DFT results

isolated Zn atom on free-standing monolayer h-BN with a tetravacancy (one N and its 3 neighbours removed) whose 6 rim sites are occupied by O, as adsorbed, periodic sheet model with 68 atoms / HSE06+rVV10 on r²SCAN+rVV10 geometries / E_HOMO vs. vacuum level on the side with the atom -5.41 eV / lowest unoccupied molecular orbital (LUMO) energy with respect to the vacuum on the atom's side of the sheet -1.18 eV
SiF2I2* on Si-terminated t-MoSi2(112) / optB88-vdW//rev-vdW-DF2 (remark: the same calculation in rev-vdW-DF2 missed its lab check) / E_ad (negative = bound) -0.66 eV / ΔE_f [HF(g)/SiH4(g)/HI(g)/H2(g) reference] -4.55 eV